Computed values

| Formula | System | Functional | Remark | Result |
|---|---|---|---|---|
| amorphous InGaZnO_x (In/Ga/Zn molar ratio 3/2/1) | O atom (neighbours Ga at 1.85 Å (which has 5 O), Ga at 2.04 Å (5 O), Zn at 2.05 Å (5 O), In at 2.15 Å (6 O)), pristine, quenched model 4, 1 eV broadening, energies calibrated against the measured ZnO peak | r²SCAN with half a core hole | not checked against measurements; a learned potential made the glass | peak cross-section of the O K-edge absorption (1st of 3 peaks) 1.23 Mb; peak cross-section of the O K-edge absorption (2nd of 3 peaks) 0.94 Mb; peak cross-section of the O K-edge absorption (3rd of 3 peaks) 1.29 Mb |
| amorphous InGaZnO_x (In/Ga/Zn molar ratio 2/1/3) | O atom (of a hydroxyl; neighbours In at 2.16 Å (which has 6 O), In at 2.20 Å (6 O), In at 2.36 Å (6 O); H at 0.975 Å; 0.98 Å from the defect) at interstitial H (charge +1; as a hydroxyl; nearest metals In at 2.5 Å, Zn at 2.6 Å, In at 2.6 Å, Zn at 2.7 Å and Zn at 2.8 Å), convolved with a 1 eV broadening function, energies calibrated on the observed peak of ZnO | LAK with a full core hole on r²SCAN geometries | not checked against measurements; a learned potential made the glass | peak cross-section of the O K-edge absorption (1st of 3 peaks) 1.27 Mb; peak cross-section of the O K-edge absorption (2nd of 3 peaks) 0.86 Mb; peak cross-section of the O K-edge absorption (3rd of 3 peaks) 0.82 Mb |
| amorphous In-Ga-Zn oxide (In:Ga:Zn = 2:1:2) | O atom (of a hydroxyl; neighbours In at 2.07 Å (which has 6 O), In at 2.17 Å (5 O); H at 0.979 Å; 0.98 Å from the defect) at interstitial H (charge +1; as a hydroxyl; nearest metals In at 2.5 Å, In at 2.5 Å, In at 2.7 Å, Zn at 3.0 Å and In at 3.3 Å), 1 eV broadening, energy scale calibrated to ZnO's measured peak | LAK with a full core hole on r²SCAN geometries | not checked against measurements; a learned potential made the glass | peak cross-section of the O K-edge absorption (1st of 3 peaks) 0.85 Mb; peak cross-section of the O K-edge absorption (2nd of 3 peaks) 1.06 Mb; peak cross-section of the O K-edge absorption (3rd of 3 peaks) 1.06 Mb |
| amorphous InGaZnO4 (cooled at 3 K/ps) | O atom (neighbours Zn at 2.03 Å (which has 4 O), In at 2.16 Å (5 O), In at 2.17 Å (6 O), In at 2.31 Å (5 O)), defect-free, quenched sample 7, 1 eV broadening, energy scale calibrated to ZnO's measured peak | r²SCAN with half a core hole | not checked against measurements; a learned potential made the glass | peak cross-section of the O K-edge absorption (the only peak) 1.13 Mb |
| amorphous indium gallium oxide with an atomic In:Ga ratio of 1:2 | O atom (neighbours Ga at 1.84 Å (which has 4 O), Ga at 1.84 Å (4 O), In at 2.14 Å (7 O)), pristine, quenched model 3, 1 eV broadening, energies calibrated against the measured ZnO peak | r²SCAN with half a core hole | not checked against measurements; a learned potential made the glass | peak cross-section of the O K-edge absorption (1st of 2 peaks) 0.89 Mb; peak cross-section of the O K-edge absorption (2nd of 2 peaks) 1.27 Mb |
| amorphous indium zinc oxide with an atomic In:Zn ratio of 1:5 | O atom (neighbours Zn at 1.94 Å (which has 4 O), Zn at 1.94 Å (4 O), Zn at 2.10 Å (5 O), In at 2.23 Å (6 O)), pristine, quenched model 3, 1 eV broadening, energies calibrated against the measured ZnO peak | r²SCAN with half a core hole | not checked against measurements; a learned potential made the glass | peak cross-section of the O K-edge absorption (1st of 3 peaks) 1.21 Mb; peak cross-section of the O K-edge absorption (2nd of 3 peaks) 0.98 Mb; peak cross-section of the O K-edge absorption (3rd of 3 peaks) 0.49 Mb |
| amorphous indium zinc oxide with an atomic In:Zn ratio of 2:1 | O atom (neighbours Zn at 1.92 Å (which has 4 O), In at 2.05 Å (5 O), In at 2.12 Å (5 O); 2.5 Å from the defect) at an O vacancy (charge +2; the missing O was bonded to 3 In and 1 Zn; nearest metals In at 2.3 Å, In at 2.5 Å, In at 2.6 Å, In at 2.8 Å and Zn at 2.9 Å), convolved with a 1 eV broadening function, energies calibrated on the observed peak of ZnO | LAK with a full core hole on r²SCAN geometries | not checked against measurements; a learned potential made the glass; includes a lasting rearrangement of the glass | peak cross-section of the O K-edge absorption (1st of 5 peaks) 0.81 Mb; peak cross-section of the O K-edge absorption (2nd of 5 peaks) 0.77 Mb; peak cross-section of the O K-edge absorption (3rd of 5 peaks) 0.64 Mb; peak cross-section of the O K-edge absorption (4th of 5 peaks) 0.51 Mb; peak cross-section of the O K-edge absorption (5th of 5 peaks) 0.39 Mb |
| amorphous InGaZnO_x (In/Ga/Zn molar ratio 2/3/1) | O atom (neighbours Ga at 1.83 Å (which has 4 O), Ga at 1.91 Å (5 O), Zn at 1.91 Å (4 O); 1.79 Å from the defect) at an O vacancy (charge +2; the missing O was bonded to 1 In, 1 Ga and 1 Zn; nearest metals Zn at 1.7 Å, Ga at 1.9 Å, In at 2.3 Å, Ga at 3.5 Å and Ga at 3.8 Å), convolved with a 1 eV broadening function, energies calibrated on the observed peak of ZnO | LAK with a full core hole on r²SCAN geometries | not checked against measurements; a learned potential made the glass | peak cross-section of the O K-edge absorption (1st of 3 peaks) 1.29 Mb; peak cross-section of the O K-edge absorption (2nd of 3 peaks) 0.64 Mb; peak cross-section of the O K-edge absorption (3rd of 3 peaks) 0.43 Mb |
| amorphous In-Ga oxide (In:Ga = 1:5) | O atom (neighbours Ga at 1.83 Å (which has 4 O), Ga at 1.86 Å (4 O), In at 2.15 Å (6 O)), defect-free, quenched sample 6, 1 eV broadening, energy scale calibrated to ZnO's measured peak | r²SCAN with half a core hole | not checked against measurements; a learned potential made the glass | peak cross-section of the O K-edge absorption (1st of 3 peaks) 1.17 Mb; peak cross-section of the O K-edge absorption (2nd of 3 peaks) 1.05 Mb; peak cross-section of the O K-edge absorption (3rd of 3 peaks) 0.87 Mb |
| amorphous InGaZnO_x (In/Ga/Zn molar ratio 2/1/1) | O atom (neighbours Zn at 2.07 Å (which has 4 O), In at 2.15 Å (5 O), In at 2.26 Å (5 O), In at 2.35 Å (6 O)), pristine, quenched model 5, 1 eV broadening, energies calibrated against the measured ZnO peak | r²SCAN with a full core hole | not checked against measurements; a learned potential made the glass | peak cross-section of the O K-edge absorption (1st of 3 peaks) 0.97 Mb; peak cross-section of the O K-edge absorption (2nd of 3 peaks) 0.90 Mb; peak cross-section of the O K-edge absorption (3rd of 3 peaks) 0.36 Mb |
| amorphous In-Zn oxide (In:Zn = 1:1) | O atom (of a hydroxyl; neighbours In at 2.26 Å (which has 5 O), In at 2.27 Å (6 O), In at 2.37 Å (6 O); H at 0.978 Å; 0.98 Å from the defect) at interstitial H (charge +1; as a hydroxyl; nearest metals In at 2.6 Å, In at 2.7 Å, In at 2.7 Å, In at 2.8 Å and In at 2.9 Å), 1 eV broadening, energy scale calibrated to ZnO's measured peak | LAK with a full core hole on r²SCAN geometries | not checked against measurements; a learned potential made the glass | peak cross-section of the O K-edge absorption (1st of 2 peaks) 1.20 Mb; peak cross-section of the O K-edge absorption (2nd of 2 peaks) 0.94 Mb |
| amorphous InGaZnO_x (In/Ga/Zn molar ratio 4/1/1) | O atom (neighbours In at 2.10 Å (which has 6 O), In at 2.13 Å (6 O), In at 2.18 Å (5 O), In at 2.39 Å (4 O); 3.07 Å from the defect) at an O vacancy (charge 0; the missing O was bonded to 4 In; nearest metals In at 1.9 Å, In at 2.2 Å, In at 2.3 Å, In at 2.7 Å and In at 3.9 Å), convolved with a 1 eV broadening function, energies calibrated on the observed peak of ZnO | LAK with a full core hole on r²SCAN geometries | not checked against measurements; a learned potential made the glass | peak cross-section of the O K-edge absorption (1st of 2 peaks) 0.52 Mb; peak cross-section of the O K-edge absorption (2nd of 2 peaks) 1.07 Mb |
| amorphous In-Zn oxide (In:Zn = 5:1) | O atom (neighbours In at 2.14 Å (which has 6 O), In at 2.16 Å (5 O), In at 2.16 Å (6 O), In at 2.32 Å (6 O)), defect-free, quenched sample 1, 1 eV broadening, energy scale calibrated to ZnO's measured peak | LAK with a full core hole on r²SCAN geometries | not checked against measurements; a learned potential made the glass | peak cross-section of the O K-edge absorption (1st of 4 peaks) 0.97 Mb; peak cross-section of the O K-edge absorption (2nd of 4 peaks) 0.66 Mb; peak cross-section of the O K-edge absorption (3rd of 4 peaks) 0.71 Mb; peak cross-section of the O K-edge absorption (4th of 4 peaks) 0.37 Mb |
| amorphous InGaZnO_x (In/Ga/Zn molar ratio 1/1/2) | O atom (neighbours Zn at 1.97 Å (which has 4 O), Zn at 2.03 Å (4 O), In at 2.08 Å (5 O), In at 2.15 Å (5 O)), pristine, quenched model 8, 1 eV broadening, energies calibrated against the measured ZnO peak | LAK with a full core hole on r²SCAN geometries | not checked against measurements; a learned potential made the glass | peak cross-section of the O K-edge absorption (1st of 3 peaks) 0.78 Mb; peak cross-section of the O K-edge absorption (2nd of 3 peaks) 0.91 Mb; peak cross-section of the O K-edge absorption (3rd of 3 peaks) 0.43 Mb |
| amorphous gallium zinc oxide with an atomic Ga:Zn ratio of 2:1 | O atom (of a hydroxyl; neighbours Ga at 1.95 Å (which has 5 O), Zn at 2.10 Å (4 O), Zn at 2.10 Å (5 O); H at 1.000 Å; 1.0 Å from the defect) at interstitial H (charge +1; as a hydroxyl; nearest metals Ga at 2.4 Å, Zn at 2.5 Å, Zn at 2.5 Å, Ga at 2.7 Å and Ga at 2.8 Å), convolved with a 1 eV broadening function, energies calibrated on the observed peak of ZnO | r²SCAN with half a core hole | not checked against measurements; a learned potential made the glass | peak cross-section of the O K-edge absorption (the only peak) 1.87 Mb |
| amorphous InGaZnO_x (In/Ga/Zn molar ratio 2/2/1) | O atom (neighbours Ga at 1.95 Å (which has 5 O), Ga at 2.01 Å (5 O), In at 2.18 Å (6 O), In at 2.42 Å (5 O)), pristine, quenched model 5, 1 eV broadening, energies calibrated against the measured ZnO peak | r²SCAN with half a core hole | not checked against measurements; a learned potential made the glass | peak cross-section of the O K-edge absorption (1st of 2 peaks) 1.10 Mb; peak cross-section of the O K-edge absorption (2nd of 2 peaks) 1.38 Mb |
| amorphous InGaZnO_x (In/Ga/Zn molar ratio 1/2/1) | O atom (neighbours Ga at 1.84 Å (which has 5 O), Ga at 1.86 Å (5 O), Zn at 2.08 Å (5 O), Zn at 2.09 Å (4 O)), pristine, quenched model 5, 1 eV broadening, energies calibrated against the measured ZnO peak | r²SCAN with a full core hole | not checked against measurements; a learned potential made the glass | peak cross-section of the O K-edge absorption (1st of 2 peaks) 0.92 Mb; peak cross-section of the O K-edge absorption (2nd of 2 peaks) 1.03 Mb |
| amorphous gallium zinc oxide with an atomic Ga:Zn ratio of 1:1 | mean spectrum of 8 random O atoms, pristine, quenched model 6, 1 eV broadening, energies calibrated against the measured ZnO peak | r²SCAN with a full core hole | not checked against measurements; a learned potential made the glass | peak cross-section of the O K-edge absorption (the only peak) 1.13 Mb |
| Ga2O3 (amorphous) | O atom (neighbours Ga at 1.85 Å (which has 4 O), Ga at 1.94 Å (5 O), Ga at 2.05 Å (5 O); 2.5 Å from the defect) at an O vacancy (charge +2; the missing O was bonded to 3 Ga; nearest metals Ga at 2.2 Å, Ga at 2.5 Å, Ga at 2.5 Å, Ga at 3.0 Å and Ga at 3.6 Å), convolved with a 1 eV broadening function, energies calibrated on the observed peak of ZnO | LAK with a full core hole on r²SCAN geometries | not checked against measurements; a learned potential made the glass | peak cross-section of the O K-edge absorption (1st of 3 peaks) 0.99 Mb; peak cross-section of the O K-edge absorption (2nd of 3 peaks) 0.70 Mb; peak cross-section of the O K-edge absorption (3rd of 3 peaks) 0.66 Mb |
| amorphous gallium zinc oxide with an atomic Ga:Zn ratio of 5:1 | O atom (neighbours Ga at 1.83 Å (which has 4 O), Ga at 1.95 Å (5 O), Zn at 2.07 Å (4 O)), pristine, quenched model 3, 1 eV broadening, energies calibrated against the measured ZnO peak | LAK with a full core hole on r²SCAN geometries | not checked against measurements; a learned potential made the glass | peak cross-section of the O K-edge absorption (1st of 2 peaks) 1.23 Mb; peak cross-section of the O K-edge absorption (2nd of 2 peaks) 0.59 Mb |
| amorphous indium gallium oxide with an atomic In:Ga ratio of 1:1 | O atom (neighbours Ga at 1.84 Å (which has 4 O), Ga at 2.08 Å (5 O), Ga at 2.18 Å (5 O), In at 2.23 Å (6 O)), pristine, quenched model 8, 1 eV broadening, energies calibrated against the measured ZnO peak | LAK with a full core hole on r²SCAN geometries | not checked against measurements; a learned potential made the glass | peak cross-section of the O K-edge absorption (1st of 2 peaks) 1.04 Mb; peak cross-section of the O K-edge absorption (2nd of 2 peaks) 0.97 Mb |
| amorphous Ga-Zn oxide (Ga:Zn = 1:2) | O atom (neighbours Zn at 1.94 Å (which has 4 O), Zn at 1.99 Å (4 O), Zn at 2.00 Å (4 O), Zn at 2.00 Å (4 O)), defect-free, quenched sample 2, 1 eV broadening, energy scale calibrated to ZnO's measured peak | LAK with a full core hole on r²SCAN geometries | not checked against measurements; a learned potential made the glass | peak cross-section of the O K-edge absorption (1st of 2 peaks) 1.35 Mb; peak cross-section of the O K-edge absorption (2nd of 2 peaks) 0.43 Mb |
| amorphous indium gallium oxide with an atomic In:Ga ratio of 2:1 | O atom (neighbours Ga at 1.86 Å (which has 4 O), Ga at 1.92 Å (4 O), Ga at 1.95 Å (5 O)), pristine, quenched model 1, 1 eV broadening, energies calibrated against the measured ZnO peak | r²SCAN with a full core hole | not checked against measurements; a learned potential made the glass | peak cross-section of the O K-edge absorption (the only peak) 1.64 Mb |
| amorphous InGaZnO_x (In/Ga/Zn molar ratio 1/3/2) | O atom (neighbours Ga at 1.87 Å (which has 4 O), Zn at 1.95 Å (5 O), Zn at 2.12 Å (4 O), Zn at 2.15 Å (4 O)), pristine, quenched model 6, 1 eV broadening, energies calibrated against the measured ZnO peak | r²SCAN with a full core hole | not checked against measurements; a learned potential made the glass | peak cross-section of the O K-edge absorption (1st of 2 peaks) 1.49 Mb; peak cross-section of the O K-edge absorption (2nd of 2 peaks) 0.50 Mb |
| amorphous indium zinc oxide with an atomic In:Zn ratio of 1:2 | O atom (neighbours Zn at 1.96 Å (which has 4 O), Zn at 2.00 Å (4 O), Zn at 2.04 Å (4 O), In at 2.30 Å (6 O)), pristine, quenched model 2, 1 eV broadening, energies calibrated against the measured ZnO peak | r²SCAN with a full core hole | not checked against measurements; a learned potential made the glass | peak cross-section of the O K-edge absorption (1st of 4 peaks) 1.08 Mb; peak cross-section of the O K-edge absorption (2nd of 4 peaks) 1.00 Mb; peak cross-section of the O K-edge absorption (3rd of 4 peaks) 0.47 Mb; peak cross-section of the O K-edge absorption (4th of 4 peaks) 0.39 Mb |
| amorphous InGaZnO_x (In/Ga/Zn molar ratio 4/2/3) | O atom (neighbours In at 2.06 Å (which has 5 O), In at 2.17 Å (6 O), Zn at 2.17 Å (5 O), In at 2.18 Å (6 O)), pristine, quenched model 6, 1 eV broadening, energies calibrated against the measured ZnO peak | r²SCAN with a full core hole | not checked against measurements; a learned potential made the glass | peak cross-section of the O K-edge absorption (1st of 3 peaks) 1.10 Mb; peak cross-section of the O K-edge absorption (2nd of 3 peaks) 0.65 Mb; peak cross-section of the O K-edge absorption (3rd of 3 peaks) 0.64 Mb |
| amorphous InGaZnO_x (In/Ga/Zn molar ratio 1/3/6) | mean spectrum of 8 random O atoms, pristine, quenched model 8, 1 eV broadening, energies calibrated against the measured ZnO peak | r²SCAN with half a core hole | not checked against measurements; a learned potential made the glass | peak cross-section of the O K-edge absorption (the only peak) 1.13 Mb |
| amorphous Ga-Zn oxide (Ga:Zn = 1:5) | mean spectrum of 56 random O atoms, defect-free, 1 eV broadening, energy scale calibrated to ZnO's measured peak | LAK with a full core hole on r²SCAN geometries | not checked against measurements; a learned potential made the glass | peak cross-section of the O K-edge absorption (the only peak) 0.96 Mb |
| amorphous In-Ga-Zn oxide (In:Ga:Zn = 10:1:1) | O atom (of a hydroxyl; neighbours In at 2.14 Å (which has 6 O), In at 2.25 Å (6 O), In at 2.30 Å (6 O); H at 0.989 Å; 0.99 Å from the defect) at interstitial H (charge +1; as a hydroxyl; nearest metals In at 2.4 Å, In at 2.6 Å, In at 2.7 Å, In at 2.8 Å and In at 3.1 Å), 1 eV broadening, energy scale calibrated to ZnO's measured peak | r²SCAN with half a core hole | not checked against measurements; a learned potential made the glass | peak cross-section of the O K-edge absorption (1st of 2 peaks) 0.87 Mb; peak cross-section of the O K-edge absorption (2nd of 2 peaks) 1.12 Mb |
| amorphous InGaZnO_x (In/Ga/Zn molar ratio 3/1/1) | O atom (neighbours Ga at 1.91 Å (which has 4 O), Zn at 2.05 Å (4 O), In at 2.27 Å (5 O), In at 2.32 Å (5 O); 2.73 Å from the defect) at an O vacancy (charge 0; the missing O was bonded to 3 In; nearest metals In at 1.7 Å, In at 1.9 Å, In at 2.0 Å, In at 3.6 Å and Zn at 3.7 Å), convolved with a 1 eV broadening function, energies calibrated on the observed peak of ZnO | LAK with a full core hole on r²SCAN geometries | not checked against measurements; a learned potential made the glass | peak cross-section of the O K-edge absorption (1st of 2 peaks) 1.13 Mb; peak cross-section of the O K-edge absorption (2nd of 2 peaks) 0.74 Mb |
| amorphous In-Ga-Zn oxide (In:Ga:Zn = 1:4:1) | O atom (neighbours Ga at 1.84 Å (which has 5 O), Ga at 2.09 Å (6 O), In at 2.20 Å (5 O), Ga at 2.25 Å (4 O); 2.43 Å from the defect) at an O vacancy (charge 0; the missing O was bonded to 3 Ga; nearest metals Ga at 1.5 Å, Ga at 1.7 Å, Ga at 2.3 Å, Ga at 3.1 Å and Zn at 3.1 Å), 1 eV broadening, energy scale calibrated to ZnO's measured peak | r²SCAN with a full core hole | not checked against measurements; a learned potential made the glass | peak cross-section of the O K-edge absorption (1st of 4 peaks) 0.93 Mb; peak cross-section of the O K-edge absorption (2nd of 4 peaks) 0.88 Mb; peak cross-section of the O K-edge absorption (3rd of 4 peaks) 0.99 Mb; peak cross-section of the O K-edge absorption (4th of 4 peaks) 0.40 Mb |
| amorphous InGaZnO_x (In/Ga/Zn molar ratio 1/1/4) | O atom (neighbours Ga at 1.86 Å (which has 4 O), Zn at 2.07 Å (5 O), Zn at 2.09 Å (4 O), In at 2.25 Å (5 O)), pristine, quenched model 5, 1 eV broadening, energies calibrated against the measured ZnO peak | r²SCAN with a full core hole | not checked against measurements; a learned potential made the glass | peak cross-section of the O K-edge absorption (1st of 3 peaks) 1.02 Mb; peak cross-section of the O K-edge absorption (2nd of 3 peaks) 0.66 Mb; peak cross-section of the O K-edge absorption (3rd of 3 peaks) 0.36 Mb |